DFT results

Ag2GeO3 (P212121) by HSE06+SOC → undoped Seebeck coefficient with scattering by density of states (600 K) -1088 μV/K